{"compound": "3.0×10²¹ cm⁻³ Be-doped SiC (polytype 4H, P63mc, C-site dopant fraction 6.25%)", "system": "neutral dopants periodically arranged on quasi-cubic sites (4 Si neighbors, symmetry 3m), undoped lattice constants from r2SCAN, SOC omitted", "method": "LAK on r2SCAN geometries", "remark": "not checked against measurements; another form is close in energy, and other methods may prefer it; the valence band edge is ill-defined", "energy of the lowest majority-spin VBM-derived level relative to the undoped VBM [eV]": -0.152, "spectral weight of the lowest component of the split valence band maximum in the majority-spin channel [%]": 65, "doping-induced energy shift of the second-lowest VBM sublevel, majority spin [eV]": 2.122, "spectral weight of the second-lowest VBM-derived level (majority spin) [%]": 22}